DFT results

At the GGA-PBEsol level, Cs$_{2}$ScAsSe [P$\bar{6}$m2] shows a cell length a of 4.522 Å, a unit-cell parameter c of 10.98 Å, a density of 3.966 g/cm3, a mean nearest-neighbor separation of 3.042 Å and a mean separation ⟨d⟩ between scandium and its 3 closest neighbors of 2.611 Å.